Computed values

When the etch step F2(g) → F (on 1 O and 1 Zr) + F (on 1 Zr), with the surface's Zr-O parted (F2 breaking its F-F bond) on bare monoclinic ZrO2(-111) slab (supercell cross-section 1.33 nm²) is calculated with HSE06-D3(BJ)//r2SCAN+rVV10, the computed electronic gap of the starting thin slab model, counting surface states is 5.25 eV, the highest occupied orbital energy of the initial slab on the absolute vacuum scale is -7.57 eV, the slab LUMO energy vs. vacuum before the reaction step is -2.32 eV and the computed HOMO–LUMO gap of the thin slab with the reaction products adsorbed, including surface states is 4.28 eV.
We ran LAK ΔSCF on r2SCAN geometries on an In atom (neighbours O at 2.13, 2.15, 2.18, 2.36 and 2.41 Å; H at 1.84 Å; nearest metal In at 3.00 Å; 1.84 Å from the defect) at an O vacancy holding one H (charge -1; as H on metal; the missing O was bonded to 3 In; nearest metals In at 1.8 Å, In at 2.2 Å, In at 2.2 Å, In at 2.9 Å and In at 3.6 Å) in amorphous phase of In-Ga-Zn-O with 10:1:1 cation stoichiometry (remark: not checked against measurements; a learned potential made the glass; it may ionize in a larger cell; metals trap two of the electrons, and in HSE06 such forms are almost never as stable as charge +1; without the cell's charged background, about 0.2 eV higher per unit of positive charge) and found that its In 3d binding energy relative to the average for indium in the defect-free film is 0.06 eV.
When a shorted metal-ferroelectric-metal structure of Pca2_1 Hf0.5Zr0.5O2(001) with Pd(111) as top and bottom electrodes (idealized single-domain stack with sharp interfaces, ordered alloy film of 8 cation planes, its in-plane lattice imposed on cubic close-packed Pd, polarization taken as the change from cubic fluorite) is calculated with PBEsol in Quantum ESPRESSO on r2SCAN+rVV10 geometries (remark: the same calculation in HSE06 missed its lab check; the electrode is strained by up to 5.4%), the Schottky barrier for electrons Φ_Bn (P away from the contact) is 2.07 eV, the electron SBH at the interface on the head side of the polarization vector is 2.71 eV, the hole barrier height for polarization directed away from the interface is 1.98 eV and the Φ_p (P pointing toward the interface) is 1.34 eV.
We ran r2SCAN on an In atom (bonded to 6 O; 3.75 Å from the defect) at an O vacancy holding one H (charge +1; as H on metal; the missing O was bonded to 2 In and 1 Zn; nearest metals Zn at 1.8 Å, In at 2.1 Å, In at 2.6 Å, In at 3.7 Å and Zn at 3.8 Å) in amorphous In-Zn-O with In:Zn = 2:1 (remark: such values missed their lab check, which had only other elements; a learned potential made the glass; includes a lasting rearrangement of the glass; the sign means little, as η is near 1) and found that its quadrupole coupling constant C_Q of ¹¹⁵In is 307 MHz and its quadrupole asymmetry parameter η is 0.95.
We ran optB88-vdW//rev-vdW-DF2 on the elementary step MoCl4(ads) + Si(ads) → MoCl3(ads) + SiCl(ads) on the Si-terminated (110) surface of Mo5Si3 (remark: this method puts whole depositions too far uphill; a bond is so stretched that an adsorbate may be little more than its pieces) and found that its Δ_rE for separately adsorbed species is -1.30 eV.
We ran r2SCAN on r2SCAN+rVV10 geometries on an F atom (bonded to 3 La of the surface) of reacted XeF2 (split into Xe (with no bond to the surface) and 2 × F (on La)) on hydroxylated h-La2O3(0001) with 10.0 OH nm⁻² (adsorbate coverage of 0.83 per nm²) (remark: one of several forms of this termination; the surface is metastable, as it has a lower form; other products may be lower; a little less sure, as it converged slowly) and found that its atoms-in-molecules (AIM) charge on F with the core vacancy present and its charge counted is -0.04 e and its Bader electrons gained by the adsorbate upon core-hole creation (overestimates the charge transfer) is 0.19.
When vanadium (V, which isn't a vacancy) on Zn's site in ZnTe [F-43m] is calculated with DD-RSH-CAM (remark: a charge may not be stable; this method missed its lab check), the lowest thermodynamically stable charge state is -1 e.
We ran r2SCAN+rVV10 on ZrCl4 adsorbate on zinc-blende ZnS(110) carrying one H2S per outermost Zn, a third of them dissociated (SH + H) (not dissociated, surface concentration 0.82E14 cm-2) (remark: at best metastable, as a reacted form is lower in r2SCAN+rVV10) and found that its q_ads (Bader, net) is -0.08 e and its VL shift upon adsorption is 0.71 eV.